Computed values

1. MgCr2Se4 in Fd-3m: r2SCAN meta-GGA volume 21.9 Å³/atom
2. In2Mg2Te5 in P-3m1: HSE06 hybrid DFT calculated band gap 1.14 eV
3. Cu2C3Se3 in P-1, (111) surface: r2SCAN meta-GGA surface energy 0.17 J/m2
4. zinc-blende GaSb in F-43m: r2SCAN meta-GGA volume 28.8 Å³/atom
5. VAl2O5 in C2/c: HSE06 hybrid DFT calculated least direct gap 3.36 eV
6. DyCuGa in C2/m: r2SCAN meta-GGA formation energy -0.56 eV/atom
7. Zn4Se3S in R3m, interstitial H: the study of a defect (r2SCAN, against HSE06's band edges) defect's formation energy in mid-gap, under the growth that favours it 2.01 eV
8. VTi7O16 in Immm: r2SCANh formation energy -3.27 eV/atom
9. Cu2SrGe2 in I4/mmm: r2SCAN meta-GGA density 6.49 g/cm³, energy above competing phases -15 meV/atom, cohesive energy 3.87 eV/atom, states at Fermi level 0.31 per eV per atom
10. DyMgAg in P-62m: r2SCAN meta-GGA density 7.03 g/cm³, energy above competing phases -18 meV/atom, states at Fermi level 0.75 per eV per atom
11. IrNaB in Fmmm, (001) surface plane: r2SCAN meta-GGA work function 2.45 eV
12. YNa5O4 in Pmmn: r2SCAN+rVV10 bulk modulus 53 GPa